crystal; space group; system; functional; result
Fe5Pt2PdNi2; P4/mmm; (110) surface, 7.4 Å film; HSE06; "electronic density of states near the Fermi level (within about 0.2 eV) 0.343 states/eV per atom; DOS spin polarization near EF -39.52 %; largest atomic spin magnetic moment 3.555 μB"
Sn4AgAu2; R-3m; -; r2SCAN-L; electronic density of states near the Fermi level (within about 0.2 eV) 0.413 states/eV per atom